Simulation summary

PBEsol+DMFT gives Al$_{2}$MnV [F$\bar{4}$3m] a long-time d-shell moment in the paramagnet (maximum over sites) of 0.087 Bohr magnetons and a largest instantaneous d-electron local moment of 1.962 Bohr magnetons.
PBEsol+DMFT predicts that RuTaBa$_{2}$O$_{6}$ [Cmmm] has a long-time d-shell moment in the paramagnet (maximum over sites) of 0.512 Bohr magnetons and a largest instantaneous d-electron local moment of 1.354 Bohr magnetons.
PBEsol+DMFT gives the Co$_{2}$CsP$_{2}$ (1 0 0) surface [I4/mmm] (5.5 Å thick layer) a long-time d-shell moment in the paramagnet (maximum over sites) of 0.339 Bohr magnetons, a largest instantaneous d-electron local moment of 1.424 Bohr magnetons and an effective mass enhancement of 1.426.
PBEsol+DMFT gives the point defect V$_{N}^{×}$ in In$_{2}$Ni$_{6}$N [Fm$\bar{3}$m] (36 atoms/cell) a long-time d-shell moment in the paramagnet (maximum over sites) of 0.140 Bohr magnetons and a largest instantaneous d-electron local moment of 1.029 Bohr magnetons.
PBEsol+DMFT gives the AlMn$_{4}$C$_{2}$As (11$\bar{2}$0) surface [P$\bar{6}$m2] (4.4 Å thick layer) a long-time d-shell moment in the paramagnet (maximum over sites) of 2.224 Bohr magnetons and a largest instantaneous d-electron local moment of 2.781 Bohr magnetons.
PBEsol+DMFT gives the point defect Ta$_{Co}^{×}$ in ZnCoRhTa [F$\bar{4}$3m] (32 atoms/cell) a long-time d-shell moment in the paramagnet (maximum over sites) of 0.480 Bohr magnetons and a largest instantaneous d-electron local moment of 1.466 Bohr magnetons.
PBEsol+DMFT predicts that Ga$_{4}$RhSc$_{5}$ [P4/mmm] has a long-time d-shell moment in the paramagnet (maximum over sites) of 0.065 Bohr magnetons, a largest instantaneous d-electron local moment of 1.212 Bohr magnetons and an effective mass enhancement of 1.019.
PBEsol+DMFT gives the point defect Al$_{Ni}$ in PtNiLa$_{2}$O$_{6}$ [C2/m] (1/4 substitution) (remark: not the ground state) a long-time d-shell moment in the paramagnet (maximum over sites) of 1.796 Bohr magnetons and a largest instantaneous d-electron local moment of 1.865 Bohr magnetons.
PBEsol+DMFT predicts that Pd$_{2}$Co$_{3}$ [P6$_{3}$/mmc] has a long-time d-shell moment in the paramagnet (maximum over sites) of 1.685 Bohr magnetons and a largest instantaneous d-electron local moment of 1.916 Bohr magnetons.
PBEsol+DMFT predicts that the NiMnP (0 0 1) surface [P4/nmm] (11.6 Å thick layer) has a long-time d-shell moment in the paramagnet (maximum over sites) of 3.598 Bohr magnetons and a largest instantaneous d-electron local moment of 3.729 Bohr magnetons.
PBEsol+DMFT gives half-Heusler BiNiHo a long-time d-shell moment in the paramagnet (maximum over sites) of 0.028 Bohr magnetons and a largest instantaneous d-electron local moment of 0.942 Bohr magnetons.
PBEsol+DMFT gives the (10-10) surface of CoAg [P-3m1] (4.7 Å film) a long-time d-shell moment in the paramagnet (maximum over sites) of 1.456 Bohr magnetons, a largest instantaneous d-electron local moment of 1.810 Bohr magnetons and an effective mass enhancement of 4.452.
PBEsol+DMFT predicts that vanadium on the Nb site (site 1 of 2) in triclinic niobium trisulfide (1/8 substitution) has a long-time d-shell moment in the paramagnet (maximum over sites) of 0.145 Bohr magnetons and a largest instantaneous d-electron local moment of 1.741 Bohr magnetons.
PBEsol+DMFT gives Ir$_{3}$Cr [Pm$\bar{3}$m] a long-time d-shell moment in the paramagnet (maximum over sites) of 1.112 Bohr magnetons and a largest instantaneous d-electron local moment of 2.312 Bohr magnetons.
PBEsol+DMFT predicts that the (001) surface of Sc2TaNbGe2 [P-4m2] (7.4 Å film) has a long-time d-shell moment in the paramagnet (maximum over sites) of 0.101 Bohr magnetons, a largest instantaneous d-electron local moment of 1.701 Bohr magnetons and an effective mass enhancement of 1.022.
PBEsol+DMFT predicts that the point defect Cu$_{Nb}$ in fergusonite gadolinium niobate (25% Cu-doped) has a long-time d-shell moment in the paramagnet (maximum over sites) of 0.000 Bohr magnetons and a largest instantaneous d-electron local moment of 0.867 Bohr magnetons.
PBEsol+DMFT predicts that CrRuFeGe [R3m] has a long-time d-shell moment in the paramagnet (maximum over sites) of 2.290 Bohr magnetons and a largest instantaneous d-electron local moment of 2.787 Bohr magnetons.
PBEsol+DMFT predicts that Co$_{3}$Si [Pmmn] has a long-time d-shell moment in the paramagnet (maximum over sites) of 0.441 Bohr magnetons, a largest instantaneous d-electron local moment of 1.469 Bohr magnetons and an effective mass enhancement of 1.723.
PBEsol+DMFT predicts that Sc2V2O7 [C2/m] has a long-time d-shell moment in the paramagnet (maximum over sites) of 0.814 Bohr magnetons and a largest instantaneous d-electron local moment of 1.607 Bohr magnetons.
PBEsol+DMFT predicts that the point defect Zn$_{Cu}$ in CuPd$_{7}$ [Fm$\bar{3}$m] (1/4 substitution) has a long-time d-shell moment in the paramagnet (maximum over sites) of 0.105 Bohr magnetons and a largest instantaneous d-electron local moment of 0.706 Bohr magnetons.
PBEsol+DMFT predicts that Ni$_{3}$MnSe$_{4}$ [P$\bar{4}$3m] has a long-time d-shell moment in the paramagnet (maximum over sites) of 0.279 Bohr magnetons, a largest instantaneous d-electron local moment of 2.147 Bohr magnetons and an effective mass enhancement of 1.379.
PBEsol+DMFT predicts that MnTi$_{2}$Ba$_{3}$O$_{9}$ [P$\bar{3}$m1] has a long-time d-shell moment in the paramagnet (maximum over sites) of 2.945 Bohr magnetons and a largest instantaneous d-electron local moment of 3.155 Bohr magnetons.
PBEsol+DMFT gives 1T-vanadium disulfide a long-time d-shell moment in the paramagnet (maximum over sites) of 0.460 Bohr magnetons and a largest instantaneous d-electron local moment of 1.837 Bohr magnetons.
PBEsol+DMFT gives the CrAgTe$_{2}$ (10$\bar{1}$0) surface [R$\bar{3}$m] (3.4 Å thick layer) a long-time d-shell moment in the paramagnet (maximum over sites) of 4.199 Bohr magnetons and a largest instantaneous d-electron local moment of 4.305 Bohr magnetons.
PBEsol+DMFT predicts that a (001) slab of MnAsSe (thickness t ≈ 8 Å (ordered-cell indices), Sb substitution at the outermost As sites) has a long-time d-shell moment in the paramagnet (maximum over sites) of 3.213 Bohr magnetons and a largest instantaneous d-electron local moment of 3.427 Bohr magnetons.
PBEsol+DMFT gives GaRuMg$_{2}$ [P6$_{3}$/mmc] a long-time d-shell moment in the paramagnet (maximum over sites) of 0.069 Bohr magnetons, a largest instantaneous d-electron local moment of 1.337 Bohr magnetons and an effective mass enhancement of 1.100.
PBEsol+DMFT predicts that the point defect Sn$_{i}^{×}$ in Sn$_{2}$VTiS$_{8}$ [C2/m] (24 atoms/cell) has a long-time d-shell moment in the paramagnet (maximum over sites) of 1.897 Bohr magnetons and a largest instantaneous d-electron local moment of 2.360 Bohr magnetons.
PBEsol+DMFT predicts that ScBiFe2O6 [R3] has a long-time d-shell moment in the paramagnet (maximum over sites) of 4.714 Bohr magnetons and a largest instantaneous d-electron local moment of 4.741 Bohr magnetons.
PBEsol+DMFT gives the point defect As$_{Te}$ (site 2 of 4) in VW$_{3}$S$_{4}$Te$_{4}$ [P3m1] (1/16 substitution) a long-time d-shell moment in the paramagnet (maximum over sites) of 0.800 Bohr magnetons and a largest instantaneous d-electron local moment of 2.031 Bohr magnetons.
PBEsol+DMFT gives the GaRhFeZr (1 1 0) surface [F$\bar{4}$3m] (4.3 Å thick layer) a long-time d-shell moment in the paramagnet (maximum over sites) of 1.443 Bohr magnetons, a largest instantaneous d-electron local moment of 2.174 Bohr magnetons and an effective mass enhancement of 2.681.
PBEsol+DMFT gives a (0001) slab of Fe$_{2}$Ru$_{2}$V$_{3}$ (thickness t ≈ 12 Å (ordered-cell indices), Co substitution at the outermost Fe sites) a long-time d-shell moment in the paramagnet (maximum over sites) of 0.941 Bohr magnetons, a largest instantaneous d-electron local moment of 2.021 Bohr magnetons and an effective mass enhancement of 1.611.
PBEsol+DMFT gives the point defect Pb$_{Ni}$ in γ′-trinickel aluminide (16.7% Pb-doped) a long-time d-shell moment in the paramagnet (maximum over sites) of 0.095 Bohr magnetons and a largest instantaneous d-electron local moment of 0.999 Bohr magnetons.